Simulation summary

[B3LYP-D4/C-PCM] first transition state in the aqueous cleavage of the B-O bond of [B(OH)F2-OSiH3]⁻ (a cluster model of borosilicate glass) by HF with H3O⁺, 3 further explicit waters, etchant at 1 mol/L, its parts already together, dissociative path; at this point: B-O breaks and 2 H transfers: distance between the central B and the leaving O = 2.248 Å, magnitude of the imaginary frequency ν‡ = 83 cm⁻¹
[ωB97X-D3(BJ)] transition state of the gas-phase ligand exchange Ir(acac)(CO)2 + BCl3 → IrCl(CO)2 + BCl2OC(CH3)(CHC(CH3)(O)), singlet path, step 1 of 2; acac: acetylacetonate: B–O distance (bond formed in the reaction) = 1.50 Å, Mayer bond index of the B-O bond that the reaction creates = 0.77
[B3LYP-D4/C-PCM] first intermediate in the aqueous cleavage of the B-O bond of B(OH)2-OPO(OH)2 (a cluster model of borophosphosilicate glass) by acid hydrolysis with H3O⁺, 3 further explicit waters, etchant at 1 mol/L, associative path; at this point: adduct: distance between the central B and the leaving O = 1.491 Å
[B3LYP-D4/C-PCM] the second intermediate in the aqueous cleavage of the B-O bond of B(OH)2-OSi(OH)3 (a cluster model of borosilicate glass) by acid hydrolysis with H3O⁺, 1 further explicit water, etchant at 1 mol/L, associative path; at this point: adduct: distance between the central B and the leaving O = 1.555 Å
[B3LYP-D4/C-PCM] third transition state in the aqueous cleavage of the B-O bond of B(OH)2-OSi(OH)3 (a cluster model of borosilicate glass) by water, 3 further explicit waters, in pure water, associative path; at this point: B-O breaks and H transfer: distance between the central B and the leaving O = 1.575 Å, magnitude of the imaginary frequency ν‡ = 570 cm⁻¹
[B3LYP-D4/C-PCM] the second intermediate in the aqueous cleavage of the B-O bond of B(OH)F-OSi(OH)3 (a cluster model of borosilicate glass) by water, 3 further explicit waters, in pure water, associative path; at this point: adduct: distance between the central B and the leaving O = 1.452 Å
[B3LYP-D4/C-PCM] second intermediate in the aqueous cleavage of the B-O bond of B(OH)F-OSi(OH)3 (a cluster model of borosilicate glass) by water (helped by H3PO4), 3 further explicit waters, etchant at 1 mol/L, associative path; at this point: adduct: distance between the central B and the leaving O = 1.479 Å
[B3LYP-D4/C-PCM] the second transition state in the aqueous cleavage of the B-O bond of [B(OH)F2-OSiH3]⁻ (a cluster model of borosilicate glass) by OH⁻, 3 further explicit waters, etchant at 1 mol/L, dissociative path; at this point: B-O forms and H transfer (remark: continuum solvation is poor at so high a charge): distance between the central B and the leaving O = 3.820 Å, magnitude of the imaginary frequency ν‡ = 173 cm⁻¹, forming B–O bond distance = 2.048 Å, attack angle relative to the bond to the leaving group = 39 deg
[B3LYP-D4/C-PCM] second transition state in the aqueous cleavage of the B-O bond of B(OH)2-OSi(OH)3 (a cluster model of borosilicate glass) by HF with HCl, 3 further explicit waters, etchant at 1 mol/L, its parts already together, associative path; at this point: H transfer: distance between the central B and the leaving O = 1.546 Å, magnitude of the imaginary frequency ν‡ = 512 cm⁻¹
[B3LYP-D4/C-PCM] first transition state in the aqueous cleavage of the B-O bond of B(OH)2-OSi(OH)3 (a cluster model of borosilicate glass) by HCl, 3 further explicit waters, etchant at 1 mol/L, its parts already together, associative path; at this point: B-Cl forms: distance between the central B and the leaving O = 1.386 Å, magnitude of the imaginary frequency ν‡ = 124 cm⁻¹, forming B–Cl bond distance = 2.554 Å, attack angle relative to the bond to the leaving group = 98 deg
[B3LYP-D4/C-PCM] third transition state in the aqueous cleavage of the B-O bond of B(OH)F-OSi(OH)3 (a cluster model of borosilicate glass) by H3PO4, 3 further explicit waters, etchant at 1 mol/L, associative path; at this point: B-O breaks: distance between the central B and the leaving O = 2.081 Å, magnitude of the imaginary frequency ν‡ = 123 cm⁻¹
[B3LYP-D4/C-PCM] third intermediate in the aqueous cleavage of the B-O bond of B(OH)2-OB(OH)2 (a cluster model of B2O3) by water, 3 further explicit waters, in pure water, associative path; at this point: adduct: distance between the central B and the leaving O = 1.651 Å
[B3LYP-D4/C-PCM] intermediate in the aqueous cleavage of the B-O bond of B(OH)2-OSi(OH)3 (a cluster model of borosilicate glass) by H3PO4, 3 further explicit waters, etchant at 1 mol/L, associative path; at this point: adduct: distance between the central B and the leaving O = 1.450 Å
[B3LYP-D4/C-PCM] third transition state in the aqueous cleavage of the B-O bond of B(OH)2-OSi(OH)3 (a cluster model of borosilicate glass) by HF with HCl, 3 further explicit waters, etchant at 1 mol/L, its parts already together, associative path; at this point: B-O breaks: distance between the central B and the leaving O = 2.004 Å, magnitude of the imaginary frequency ν‡ = 183 cm⁻¹